Calculated properties

When an added oxygen atom in amorphous Al60Ti40 (in one cell, at the most stable site, with nearby atoms Ti 1.95, Ti 1.95, Ti 1.98, Ti 2.16, Ti 2.19 Å away) is calculated with r²SCAN (remark: a learned potential made the glass), the estimated oxygen partial volume v_O is 6.7 Å3, the change in the cell's magnetic moment on adding O is 0.74 μB and the Δr_max over all host atoms (found for Ti) is 0.73 angstrom.